First-principles data

With r²SCAN, we obtain for SrCu6Ge2 (P4/mmm) a reflectivity for light of wavelength 450 nm of 54 %, a reflectivity for light of wavelength 550 nm of 61 %, a reflectivity for light of wavelength 633 nm of 63 % and a reflectivity for light of wavelength 650 nm of 63 %.
With r²SCAN, we obtain for SrRhIrB₂ (I4̄m2, tetragonal) (remark: metallic, and in good metals electrons carry most of the heat) a Pugh's ductility index (B/G) of 1.49, a P-wave velocity VP of 4.91 km s⁻¹, a vt of 2.92 km s⁻¹, an average sound speed v_avg of 3.23 km s⁻¹, a T_Debye of 381 K and a minimum lattice thermal conductivity of 0.94 W/m·K.